[LDA] In2Ge2Ga2Te5Se [#38] (remark: doubtful: it includes the strain energy of another functional's geometry): formation energy referenced to the I4mm phases of InGeGaTe3 and InGeGaSe3 = 14.41 meV per atom